GaLa$_{5}$Te$_{8}$ (I-4, No. 82); DFT-r2SCAN; calculated largest gap near E$_{F}$: 1.220 eV; calculated energy separation between the highest filled and lowest empty states: 1.220 eV
Sn$_{3}$ZrS$_{5}$Se$_{3}$ (P3m1, No. 156), substitutional Te on the S site (TeS) (site 3 of 5), 1 in 15; HSE06+D3(BJ); calculated largest gap near E$_{F}$: 1.211 eV; calculated energy separation between the highest filled and lowest empty states: 1.211 eV